Computed values

formula, case, theory, remark, result
"bare α-quartz SiO2(0001), closed by siloxane bridges", "etch step (*O)4Si + H2O(g) → (*O)3Si(OH) + *OH (H2O breaking the Si-O back bond), 1.44 nm² cell", HSE06-D3(BJ)//r2SCAN+rVV10, r2SCAN+rVV10 missed its lab check on barriers; a higher saddle may lie on the way, "E_act (adsorbed reactants → TS) 2.53 eV; barrier height relative to the separated reactants 2.35 eV; Ea,rev (from an intermediate) 0.60 eV"
H-terminated Si(111) (one H per surface Si atom), "etch step (*Si)Ge(OH)3 + HF(g) → *SiH + GeF(OH)3(g) (HF breaking the last Ge-Si back bond), computational cell spanning 1.15 nm² in the surface plane", rev-vdW-DF2//r2SCAN+rVV10, r2SCAN+rVV10 missed its lab check on barriers, "E_act (adsorbed reactants → TS) 1.94 eV; barrier height relative to the separated reactants 1.36 eV; backward activation energy Ea,b (adsorbed products as reference) 1.52 eV"